Crystal  Space group  System  Theory  Calculated E_gap [eV]  observed
monoclinic GaAgSi3H2Br2Cl  C2/m  -  HSE06  2.21  -
monoclinic NaSiSe2  P2/c  start: r²SCAN  GW (G₀W₀@r2SCAN)  3.47  -
zinc blende CdTe  -  -  HSE06  1.57  band gap = 1.5 eV (zinc blende)
triclinic Cd11GdO7NS4  P1  -  HSE06  1.07  -
orthorhombic Hf2Pb3O10  Pca2_1  -  r2SCAN  0.35  -
monoclinic Zn8Sr7BaO16  Pm  -  HSEsol  3.90  -
orthorhombic ZnCd2HgO4  Pmn2_1  -  HSE06  0.75  -
monoclinic GaMg6AgS8  Cm  -  HSE06  2.56  -
rhombohedral AlCu5NiKAs2  R3m  -  r2SCAN  0.00  -
tetragonal CoZn3Se4  P-4m2  -  HSE06  2.95  -
triclinic Mg3Zn16AlO21H20F19  P1  -  HSE06  5.06  -
trigonal Zr3Y2CsN6  P-3m1  -  r2SCAN+rVV10  0.00  -